Formula & Space group & Functional & Result \\
\hline
Dy3Ag4Sn4 & Immm & r2SCAN & mean interband ε2 from 800 to 2500 nm 21 \\
GdGaI & P-3m1 & r2SCAN+rVV10 & net moment 0.0 μB per atom \\
C16H4N2S2F6 & P-1 & r2SCAN+rVV10 & electrons per atom (filled shells, C 2p) 2.5; band centre from the valence band top (filled shells, C 2p) -5.84 eV; electrons per atom (filled shells, H 1s) 0.7; band centre from the valence band top (filled shells, H 1s) -6.72 eV; electrons per atom (filled shells, N 2p) 3.5; band centre from the valence band top (filled shells, N 2p) -4.13 eV \\
EuIn4 & C2/m & r2SCAN & interband ε2 (3 eV) 16; interband ε2 (5 eV) 3.5 \\